Relaxed structures from a DFT study of these cases, among others:
- the reaction 1/2 F2(g) → F(surface) on initially bare CoSi2(111), ending in a Si-Co-Si trilayer, after adsorbing 0.9 F per nm²
- the reaction F(g) → F(surface) on initially bare CoSi2(111), ending in a Si-Co-Si trilayer, after adsorbing 0.9 F per nm²
- the reaction HF(g) → F(surface) + 1/2 H2(g) on initially bare CoSi2(111), ending in a Si-Co-Si trilayer, after adsorbing 0.9 F per nm²
- the removal of one surface atom as Co(g) on bare CoSi2(111), ending in a Si-Co-Si trilayer
- the reaction 1/2 F2(g) → F(surface) on initially bare CoSi2(111), ending in a Si-Co-Si trilayer, after adsorbing 3.6 F per nm²
- the reaction F(g) → F(surface) on initially bare CoSi2(111), ending in a Si-Co-Si trilayer, after adsorbing 3.6 F per nm²
- the reaction HF(g) → F(surface) + 1/2 H2(g) on initially bare CoSi2(111), ending in a Si-Co-Si trilayer, after adsorbing 3.6 F per nm²
- the removal of one surface atom as CoF3(g) on initially bare CoSi2(111), ending in a Si-Co-Si trilayer, after adsorbing 3.6 F per nm²

They can include metastable forms and reference structures, such as a clean host or a free molecule. Learned potentials proposed many of the starting structures, and made any amorphous part.

The surface at one coverage (Co27FSi54), relaxed in r2SCAN+rVV10 with the first 27 atoms held:
82
Lattice="11.2586 0 0 -5.6293 9.7502 0 0 0 27" pbc="T T F"
Si 0 0 2
Si 3.753 0 2
Si 7.506 0 2
Si -1.876 3.25 2
Si 1.876 3.25 2
Si 5.629 3.25 2
Si -3.753 6.5 2
Si 0 6.5 2
Si 3.753 6.5 2
Co 0 2.167 2.766
Co 3.753 2.167 2.766
Co 7.506 2.167 2.766
Co -1.876 5.417 2.766
Co 1.876 5.417 2.766
Co 5.629 5.417 2.766
Co -3.753 8.667 2.766
Co 0 8.667 2.766
Co 3.753 8.667 2.766
Si 1.876 1.083 3.532
Si 5.629 1.083 3.532
Si 9.382 1.083 3.532
Si 0 4.333 3.532
Si 3.753 4.333 3.532
Si 7.506 4.333 3.532
Si -1.876 7.583 3.532
Si 1.876 7.583 3.532
Si 5.629 7.583 3.532
Si 0.02 2.167 5.043
Si 3.741 2.167 5.042
Si 7.51 2.164 5.046
Si -1.861 5.427 5.043
Si 1.879 5.415 5.03
Si 5.623 5.427 5.042
Si -0.001 8.649 5.043
Si 3.762 8.65 5.043
Si -3.748 8.664 5.038
Co 5.625 1.075 5.848
Co 0.018 4.338 5.836
Co 3.743 4.339 5.834
Co 7.51 4.341 5.848
Co 1.882 7.566 5.836
Co 1.882 1.077 5.851
Co 9.396 1.075 5.851
Co -1.874 7.582 5.852
Co 5.638 7.582 5.851
Si -1.863 3.253 6.54
Si 5.624 3.253 6.535
Si 1.88 9.737 6.54
Si 1.882 3.243 6.635
Si -3.747 6.509 6.644
Si 0.003 6.498 6.637
Si 3.762 6.499 6.635
Si -5.613 9.741 6.644
Si -1.881 9.741 6.644
Si 1.887 1.074 8.142
Si 0.041 4.345 8.123
Si 3.734 4.345 8.12
Si 1.887 7.542 8.123
Si -1.868 7.579 8.142
Si 5.643 7.579 8.142
Si 5.627 1.067 8.165
Si 9.408 1.069 8.168
Si 7.518 4.344 8.165
Co -1.848 3.256 8.796
Co 5.621 3.255 8.79
Co 1.886 9.723 8.796
Co 1.886 3.251 8.938
Co 0.015 6.492 8.941
Co 3.757 6.491 8.938
Co -3.743 6.499 8.952
Co -5.616 9.742 8.952
Co -1.87 9.743 8.952
Si 0.009 2.172 9.547
Si 3.759 2.173 9.544
Si 7.513 2.162 9.529
Si -1.86 5.409 9.549
Si 5.627 5.408 9.544
Si 0.015 8.656 9.549
Si 3.753 8.656 9.547
Si 1.884 5.412 9.616
Si -3.745 8.662 9.608
F 7.509 2.165 11.136

The surface at one coverage (Co27F4Si54), relaxed in r2SCAN+rVV10 with the first 27 atoms held:
85
Lattice="11.2586 0 0 -5.6293 9.7502 0 0 0 27" pbc="T T F"
Si 0 0 2
Si 3.753 0 2
Si 7.506 0 2
Si -1.876 3.25 2
Si 1.876 3.25 2
Si 5.629 3.25 2
Si -3.753 6.5 2
Si 0 6.5 2
Si 3.753 6.5 2
Co 0 2.167 2.766
Co 3.753 2.167 2.766
Co 7.506 2.167 2.766
Co -1.876 5.417 2.766
Co 1.876 5.417 2.766
Co 5.629 5.417 2.766
Co -3.753 8.667 2.766
Co 0 8.667 2.766
Co 3.753 8.667 2.766
Si 1.876 1.083 3.532
Si 5.629 1.083 3.532
Si 9.382 1.083 3.532
Si 0 4.333 3.532
Si 3.753 4.333 3.532
Si 7.506 4.333 3.532
Si -1.876 7.583 3.532
Si 1.876 7.583 3.532
Si 5.629 7.583 3.532
Si 0.004 2.165 5.045
Si 3.751 2.159 5.039
Si 7.517 2.158 5.045
Si -1.866 5.414 5.039
Si 1.868 5.413 5.044
Si 5.633 5.416 5.04
Si -3.747 8.676 5.044
Si 0.002 8.666 5.038
Si 3.753 8.673 5.038
Co 1.884 1.085 5.849
Co 5.632 1.075 5.833
Co 9.391 1.077 5.849
Co -0.001 4.331 5.849
Co -1.867 7.582 5.833
Co 1.876 7.586 5.83
Co 3.752 4.326 5.854
Co 7.517 4.33 5.857
Co 5.631 7.589 5.855
Si 5.631 3.239 6.491
Si -3.74 6.501 6.492
Si 3.75 6.504 6.489
Si 0.005 0.003 6.575
Si 3.759 -0.001 6.563
Si -1.865 3.245 6.573
Si 1.878 3.243 6.571
Si 0.003 6.496 6.563
Si 1.885 9.745 6.56
Si 1.899 1.087 8.148
Si 5.624 1.055 8.127
Si 9.396 1.064 8.149
Si -0.003 4.334 8.148
Si -1.838 7.575 8.128
Si 1.876 7.604 8.126
Si 3.753 4.305 8.182
Si 7.542 4.33 8.184
Si 5.627 7.6 8.181
Co 5.649 3.232 8.727
Co -3.737 6.511 8.727
Co 3.748 6.493 8.723
Co 7.506 0 8.836
Co 1.876 3.247 8.849
Co 0.019 6.503 8.838
Co -1.866 9.734 8.84
Co 0.016 0.004 8.855
Co -1.862 3.236 8.853
Si 0.009 2.164 9.499
Si 3.777 2.155 9.536
Si 7.509 2.152 9.454
Si -1.868 5.43 9.536
Si 1.879 5.423 9.453
Si 5.638 5.413 9.452
Si -3.734 8.664 9.457
Si 0.009 8.664 9.501
Si 3.747 8.652 9.534
F 3.849 2.219 11.136
F 5.637 5.412 11.054
F -1.962 5.465 11.137
F 3.752 8.541 11.134

The surface at one coverage (Co27F4Si54), relaxed in r2SCAN+rVV10 with the first 27 atoms held:
85
Lattice="11.2586 0 0 -5.6293 9.7502 0 0 0 27" pbc="T T F"
Si 0 0 2
Si 3.753 0 2
Si 7.506 0 2
Si -1.876 3.25 2
Si 1.876 3.25 2
Si 5.629 3.25 2
Si -3.753 6.5 2
Si 0 6.5 2
Si 3.753 6.5 2
Co 0 2.167 2.766
Co 3.753 2.167 2.766
Co 7.506 2.167 2.766
Co -1.876 5.417 2.766
Co 1.876 5.417 2.766
Co 5.629 5.417 2.766
Co -3.753 8.667 2.766
Co 0 8.667 2.766
Co 3.753 8.667 2.766
Si 1.876 1.083 3.532
Si 5.629 1.083 3.532
Si 9.382 1.083 3.532
Si 0 4.333 3.532
Si 3.753 4.333 3.532
Si 7.506 4.333 3.532
Si -1.876 7.583 3.532
Si 1.876 7.583 3.532
Si 5.629 7.583 3.532
Si -1.874 5.418 4.994
Si 1.879 5.419 4.995
Si 5.632 5.419 4.99
Si -3.748 8.724 5.03
Si 0.002 8.721 5.033
Si 3.752 8.724 5.031
Si 0.001 2.131 5.062
Si 3.756 2.131 5.064
Si 7.506 2.131 5.064
Co -1.873 7.601 5.757
Co 1.879 7.601 5.756
Co 5.632 7.603 5.75
Co 0.004 4.372 5.887
Co 3.759 4.372 5.88
Co 7.507 4.372 5.88
Co 1.882 1.073 6.045
Co 9.383 1.073 6.046
Co 5.633 1.068 6.051
Si -3.749 6.556 6.343
Si 3.756 6.556 6.343
Si -1.871 3.277 6.414
Si 1.879 3.277 6.413
Si 5.633 3.275 6.423
Si 0.004 6.556 6.354
Si -1.873 9.62 6.678
Si 1.884 9.619 6.68
Si 5.635 9.624 6.663
Si -1.87 7.116 8.023
Si 1.883 7.117 8.022
Si 5.636 7.1 8.01
Si 3.764 3.736 8.146
Si 7.508 3.736 8.147
Si 0.007 3.733 8.175
Si 1.868 0.424 8.319
Si 5.636 0.414 8.303
Si 9.403 0.424 8.319
Co 1.894 2.604 8.527
Co 9.378 2.604 8.527
Co 0.006 5.91 8.476
Co 3.758 5.904 8.462
Co 7.513 5.904 8.462
Co 5.636 2.597 8.557
Co -1.871 9.142 9.009
Co 1.883 9.142 9.011
Co 5.635 9.129 8.965
Si -1.875 4.851 9.376
Si 1.883 4.852 9.376
Si 5.633 4.865 9.372
Si 0.004 1.635 9.548
Si 3.751 1.625 9.462
Si 7.516 1.625 9.463
Si -3.754 7.934 9.508
Si 0.004 7.937 9.527
Si 3.76 7.934 9.508
F -1.878 4.895 10.974
F 1.893 4.895 10.973
F 5.635 4.918 10.971
F 0.007 1.854 11.131

A gas (CoF3, net moment 4 μB), relaxed in r2SCAN+rVV10:
4
CoF3
Co 0 -0.001 0
F 1.494 -0.846 0.11
F -0.007 1.708 -0.197
F -1.487 -0.861 0.086

The surface at one coverage (Co27F9Si54), relaxed in r2SCAN+rVV10 with the first 27 atoms held:
90
Lattice="11.2586 0 0 -5.6293 9.7502 0 0 0 27" pbc="T T F"
Si 0 0 2
Si 3.753 0 2
Si 7.506 0 2
Si -1.876 3.25 2
Si 1.876 3.25 2
Si 5.629 3.25 2
Si -3.753 6.5 2
Si 0 6.5 2
Si 3.753 6.5 2
Co 0 2.167 2.766
Co 3.753 2.167 2.766
Co 7.506 2.167 2.766
Co -1.876 5.417 2.766
Co 1.876 5.417 2.766
Co 5.629 5.417 2.766
Co -3.753 8.667 2.766
Co 0 8.667 2.766
Co 3.753 8.667 2.766
Si 1.876 1.083 3.532
Si 5.629 1.083 3.532
Si 9.382 1.083 3.532
Si 0 4.333 3.532
Si 3.753 4.333 3.532
Si 7.506 4.333 3.532
Si -1.876 7.583 3.532
Si 1.876 7.583 3.532
Si 5.629 7.583 3.532
Si -0.01 2.158 5.008
Si 3.743 2.158 5.008
Si 7.495 2.158 5.008
Si -1.887 5.409 5.008
Si 1.866 5.409 5.008
Si 5.619 5.409 5.008
Si -3.763 8.659 5.008
Si -0.01 8.659 5.008
Si 3.742 8.659 5.008
Co 1.861 1.071 5.886
Co 5.614 1.071 5.886
Co 9.367 1.071 5.886
Co -0.015 4.321 5.886
Co 3.738 4.321 5.886
Co 7.49 4.321 5.886
Co -1.892 7.571 5.886
Co 1.861 7.571 5.886
Co 5.614 7.571 5.886
Si 1.876 3.244 6.405
Si 5.629 3.244 6.405
Si 9.382 3.244 6.405
Si 0 6.495 6.405
Si 3.753 6.495 6.405
Si 7.505 6.495 6.405
Si -1.877 9.745 6.405
Si 1.876 9.745 6.405
Si 5.629 9.745 6.405
Si 2.65 1.522 8.156
Si 6.403 1.522 8.156
Si 10.156 1.522 8.156
Si 0.774 4.772 8.156
Si 4.527 4.772 8.156
Si 8.28 4.772 8.156
Si -1.103 8.022 8.156
Si 2.65 8.022 8.156
Si 6.403 8.022 8.156
Co 0.792 0.45 8.431
Co 4.545 0.45 8.431
Co 8.298 0.45 8.431
Co -1.084 3.7 8.431
Co 2.669 3.7 8.431
Co 6.421 3.7 8.431
Co -2.961 6.95 8.431
Co 0.792 6.95 8.431
Co 4.545 6.95 8.431
Si 0.801 2.625 9.438
Si 4.554 2.625 9.438
Si 8.306 2.625 9.438
Si -1.076 5.875 9.438
Si 2.677 5.875 9.438
Si 6.43 5.875 9.439
Si -2.952 9.125 9.438
Si 0.801 9.125 9.438
Si 4.554 9.125 9.439
F 0.752 2.593 11.025
F 4.506 2.594 11.025
F 8.258 2.593 11.025
F -1.124 5.843 11.025
F 2.63 5.845 11.025
F 6.38 5.844 11.025
F -3.001 9.095 11.025
F 0.753 9.094 11.025
F 4.506 9.093 11.025

The surface at one coverage (Co27F14Si54), relaxed in r2SCAN+rVV10 with the first 27 atoms held:
95
Lattice="11.2586 0 0 -5.6293 9.7502 0 0 0 27" pbc="T T F"
Si 0 0 2
Si 3.753 0 2
Si 7.506 0 2
Si -1.876 3.25 2
Si 1.876 3.25 2
Si 5.629 3.25 2
Si -3.753 6.5 2
Si 0 6.5 2
Si 3.753 6.5 2
Co 0 2.167 2.766
Co 3.753 2.167 2.766
Co 7.506 2.167 2.766
Co -1.876 5.417 2.766
Co 1.876 5.417 2.766
Co 5.629 5.417 2.766
Co -3.753 8.667 2.766
Co 0 8.667 2.766
Co 3.753 8.667 2.766
Si 1.876 1.083 3.532
Si 5.629 1.083 3.532
Si 9.382 1.083 3.532
Si 0 4.333 3.532
Si 3.753 4.333 3.532
Si 7.506 4.333 3.532
Si -1.876 7.583 3.532
Si 1.876 7.583 3.532
Si 5.629 7.583 3.532
Si 0.001 2.197 5.041
Si 3.755 2.197 5.041
Si 7.507 2.201 5.04
Si -1.875 5.409 4.967
Si 1.879 5.412 4.973
Si 5.633 5.409 4.967
Si -3.752 8.651 5.031
Si -0.001 8.658 5.032
Si 3.756 8.658 5.032
Co 1.878 1.065 5.805
Co 5.628 1.079 5.819
Co 9.387 1.079 5.819
Co 0.004 4.372 5.88
Co 3.756 4.372 5.88
Co 7.509 4.374 5.875
Co -1.873 7.557 5.942
Co 5.628 7.556 5.941
Co 1.878 7.567 5.956
Si 0.004 0.018 6.449
Si 3.753 0.018 6.449
Si 7.508 0.034 6.429
Si 1.881 3.165 6.567
Si 5.632 3.173 6.608
Si 9.389 3.173 6.608
Si -3.751 6.539 6.562
Si 0.006 6.537 6.561
Si 3.751 6.537 6.561
Co -1.867 5.43 7.344
Co 5.628 5.43 7.344
Co 1.88 5.424 7.356
Si 1.88 1.149 8.184
Si 5.628 1.162 8.194
Si 9.391 1.163 8.194
Si -0.007 4.346 8.242
Si 3.766 4.345 8.242
Si 7.509 4.337 8.193
Si 1.879 7.444 8.342
Si -1.876 7.46 8.319
Si 5.633 7.46 8.319
Co -1.87 9.705 8.637
Co 1.88 9.698 8.611
Co 5.63 9.705 8.638
Co 1.879 3.326 8.878
Co -1.897 3.354 8.944
Co 5.656 3.354 8.944
Si -3.75 8.638 9.385
Si 0.008 8.626 9.384
Si 3.751 8.626 9.384
Si 0.009 2.129 9.589
Si 3.747 2.128 9.588
Si 7.508 2.074 9.581
Si -2.09 4.353 10.913
Si 1.877 4.403 10.852
Si 5.846 4.353 10.913
F -2.054 5.945 10.942
F 5.809 5.944 10.942
F 0.631 5.414 10.973
F 3.123 5.413 10.973
F -3.751 8.496 10.967
F 0.005 8.493 10.967
F 3.753 8.493 10.967
F 0.001 1.707 11.128
F 3.756 1.707 11.128
F 7.509 1.661 11.134
F 7.508 4.298 11.576
F 1.877 3.608 12.209
F -1.409 3.871 12.243
F 5.165 3.87 12.243

The surface at one coverage (Co27F18Si54, net moment 0.4 μB), relaxed in r2SCAN+rVV10 with the first 27 atoms held:
99
Lattice="11.2586 0 0 -5.6293 9.7502 0 0 0 27" pbc="T T F"
Si 0 0 2
Si 3.753 0 2
Si 7.506 0 2
Si -1.876 3.25 2
Si 1.876 3.25 2
Si 5.629 3.25 2
Si -3.753 6.5 2
Si 0 6.5 2
Si 3.753 6.5 2
Co 0 2.167 2.766
Co 3.753 2.167 2.766
Co 7.506 2.167 2.766
Co -1.876 5.417 2.766
Co 1.876 5.417 2.766
Co 5.629 5.417 2.766
Co -3.753 8.667 2.766
Co 0 8.667 2.766
Co 3.753 8.667 2.766
Si 1.876 1.083 3.532
Si 5.629 1.083 3.532
Si 9.382 1.083 3.532
Si 0 4.333 3.532
Si 3.753 4.333 3.532
Si 7.506 4.333 3.532
Si -1.876 7.583 3.532
Si 1.876 7.583 3.532
Si 5.629 7.583 3.532
Si 0.02 2.17 5.036
Si 3.764 2.151 5.049
Si 7.514 2.169 4.976
Si -1.889 5.425 4.969
Si 1.884 5.401 5.033
Si 5.629 5.418 5.037
Si -3.756 8.663 5.037
Si -0.004 8.658 4.975
Si 3.769 8.66 5.027
Co 1.867 1.085 5.837
Co 3.74 4.327 5.833
Co 5.616 7.59 5.829
Co 5.688 1.048 5.896
Co 9.375 1.104 5.882
Co -0.015 4.349 5.907
Co 7.539 4.33 5.886
Co -1.859 7.556 5.893
Co 1.852 7.583 5.878
Si -1.814 3.252 6.543
Si 0.025 6.449 6.547
Si 3.682 0.044 6.635
Si 5.567 3.284 6.616
Si 7.428 6.545 6.628
Si -0.001 0.009 6.672
Si 1.867 3.246 6.675
Si 3.744 6.491 6.652
Si 1.982 9.692 6.697
Co 7.574 2.161 7.372
Co 0.032 8.618 7.368
Co -1.888 5.413 7.469
Si 3.755 4.308 8.139
Si 5.642 7.563 8.136
Si 9.384 0.94 8.179
Si 1.86 1.113 8.165
Si 5.643 1.079 8.186
Si 7.496 4.324 8.174
Si -1.884 7.616 8.178
Si 1.993 7.644 8.156
Co 5.714 3.216 8.949
Co 1.91 3.254 8.958
Co -3.721 6.495 9.017
Co 3.755 6.5 8.996
Co -1.81 9.722 8.973
Co 5.594 9.696 9.035
Si -0.889 4.945 9.287
F -0.141 3.515 9.48
Si 5.603 5.399 9.48
Si -3.752 8.705 9.489
Si 3.77 2.172 9.584
Si 3.774 8.61 9.685
F 0.205 5.946 9.849
F 2.053 4.417 10.744
F -1.753 4.838 10.779
Si 6.429 2.587 10.944
F 2.842 9.103 10.88
Si 3.013 5.743 10.96
Si -3.101 6.097 11.05
Si -0.878 9.444 10.955
F 8.006 2.464 11.06
F 0.093 8.219 11.134
Si 0.181 0.587 11.189
F 3.66 2.332 11.184
F 6.078 0.878 11.257
F 1.14 1.862 11.286
F 4.121 5.164 11.95
F 2.109 6.634 11.891
F -2.212 7.057 11.931
F 10.161 1.063 11.983
F 7.384 5.233 12.115
F -4.773 9.247 12.149
F -1.596 9.661 12.335
F 5.946 3.071 12.355

The surface at one coverage (Co27F27Si54), relaxed in r2SCAN+rVV10 with the first 27 atoms held:
108
Lattice="11.2586 0 0 -5.6293 9.7502 0 0 0 27" pbc="T T F"
Si 0 0 2
Si 3.753 0 2
Si 7.506 0 2
Si -1.876 3.25 2
Si 1.876 3.25 2
Si 5.629 3.25 2
Si -3.753 6.5 2
Si 0 6.5 2
Si 3.753 6.5 2
Co 0 2.167 2.766
Co 3.753 2.167 2.766
Co 7.506 2.167 2.766
Co -1.876 5.417 2.766
Co 1.876 5.417 2.766
Co 5.629 5.417 2.766
Co -3.753 8.667 2.766
Co 0 8.667 2.766
Co 3.753 8.667 2.766
Si 1.876 1.083 3.532
Si 5.629 1.083 3.532
Si 9.382 1.083 3.532
Si 0 4.333 3.532
Si 3.753 4.333 3.532
Si 7.506 4.333 3.532
Si -1.876 7.583 3.532
Si 1.876 7.583 3.532
Si 5.629 7.583 3.532
Si 0.008 2.161 4.96
Si 3.742 2.161 5.037
Si 7.509 2.163 4.983
Si -1.899 5.421 5.037
Si 1.889 5.41 4.976
Si 5.644 5.424 4.962
Si -3.747 8.671 4.987
Si 0.009 8.667 4.954
Si 3.75 8.676 5.043
Co 1.869 1.065 5.914
Co 5.67 1.072 5.854
Co 9.346 1.099 5.909
Co 0.043 4.334 5.877
Co 3.734 4.347 5.893
Co 7.495 4.319 5.904
Co -1.913 7.599 5.902
Co 1.883 7.561 5.921
Co 5.682 7.596 5.878
Si 5.589 3.215 6.394
Si -1.894 3.306 6.439
Si -0.053 6.472 6.392
Si 3.744 0.053 6.476
Si 3.771 6.554 6.451
Si 1.92 9.728 6.548
Si 5.588 9.722 6.472
Si 1.94 3.208 6.551
Si -3.701 6.485 6.575
Co -0.031 8.681 7.249
Co -0.045 2.185 7.261
Co 5.611 5.445 7.279
Co 7.458 2.142 7.541
Co 1.887 5.379 7.454
Co -3.758 8.689 7.571
Si 0.21 4.131 8.404
Si 1.22 7.214 8.396
Si 6.627 3.886 8.547
Si 1.109 0.778 8.596
Si 5.921 0.773 8.628
Si 9.392 1.89 8.578
Si 3.785 5.077 8.569
Si 5.96 7.28 8.614
Si -1.796 8.367 8.614
F 4.541 1.658 8.767
F -1.041 5.101 8.836
F 4.648 8.218 8.882
Co -0.061 2.273 9.826
Co 0.147 8.486 9.81
Co 5.588 5.293 9.876
F 8.755 0.008 9.952
F -2.74 6.582 9.981
F 2.781 3.497 10.305
F 3.418 0.742 10.847
F 5.948 2.175 10.785
F 8.587 4.277 10.783
F 1.157 5.386 10.773
Si 7.488 5.691 10.825
F 3.133 7.501 10.824
Si 2.016 8.949 10.776
Si 1.303 3.547 10.905
F -4.751 8.984 10.892
Si -1.641 2.86 11.236
Si 0.159 6.801 11.235
Si 0.371 0.681 11.386
Si 5.505 3.591 11.407
Si 4.405 6.376 11.381
Si -1.152 9.431 11.398
F 8.343 1.977 11.508
F -1.031 5.877 11.683
F -2.063 8.362 12.143
F 10.333 0.331 12.233
F 4.253 3.188 12.267
F 3.383 5.591 12.291
F 7.662 6.171 12.299
F 2.197 9.325 12.276
F 5.106 7.361 12.384
F 1.433 1.059 12.492
F 1.43 3.66 12.458
F 6.613 3.823 12.53
F 5.233 0.398 12.58
F 0.923 7.05 12.596
F -1.242 3.389 12.662
